PaN2 (space group P2_1/c, monoclinic); r²SCAN; formation energy -1.60 eV per atom
CsTl4F5 (space group C2/m, monoclinic); r2SCAN+rVV10; formation energy -2.08 eV per atom
Ca2PdGe (space group Cmcm, orthorhombic); r²SCAN; formation energy -0.75 eV per atom
LaAl2Ge2 (space group R-3m, rhombohedral); GGA-PBE; formation energy -0.44 eV per atom
BaV6O12 (space group I4/m); r2SCAN+U; formation energy -2.64 eV per atom
SrGaOsO5 (space group C2/c, monoclinic); r²SCAN; formation energy -2.03 eV per atom
Ag3GdCl6 (space group R-3, rhombohedral); GGA-PBE; formation energy -1.19 eV per atom
Na5LiSbP (space group P-6m2, hexagonal); r²SCAN; formation energy -0.55 eV per atom
Ba3LaSb3 (space group R3c, rhombohedral); r2SCAN+rVV10; formation energy -1.40 eV per atom
RbInH2 (space group I4/m, tetragonal); r²SCAN; formation energy -0.18 eV per atom
CuMnF4 (space group Pmc2_1, orthorhombic); r2SCAN+U; formation energy -2.31 eV per atom
TlAgCdSe2 (space group P2_1/c, monoclinic); r2SCAN+rVV10; formation energy -0.44 eV per atom
Ca2Mn2O5 (space group Pbam, orthorhombic); r2SCAN+U; formation energy -2.62 eV per atom
Gd2MgZn (space group Fm-3m, cubic); GGA-PBE; formation energy -0.19 eV per atom
EuZnSi (space group P63/mmc); r²SCAN; formation energy -0.58 eV per atom
Y3Pd2Si (space group Pnma, orthorhombic); r²SCAN; formation energy -0.88 eV per atom
Hf5Si3C (space group P63/mcm); r²SCAN; formation energy -0.87 eV per atom
GaVCl3 (space group Cmcm, orthorhombic); r2SCAN+U+rVV10; formation energy -1.21 eV per atom
Zr5Ge2Te4 (space group R-3m, rhombohedral); GGA-PBE; formation energy -0.84 eV per atom
rock-salt EuTe; r²SCAN; formation energy -1.97 eV per atom; vs experimental value: formation enthalpy = -389.9 kJ/mol
FeNi2Sn2 (space group P3m1); r²SCAN; formation energy -0.04 eV per atom
Co2InSe3 (space group I-4m2); r²SCAN; formation energy -0.38 eV per atom
Cs4Sn3Br12 (space group R3m, rhombohedral); r2SCAN+rVV10; formation energy -1.39 eV per atom
NiCrReO6 (space group P-42_1m, tetragonal); r2SCAN+U; formation energy -1.83 eV per atom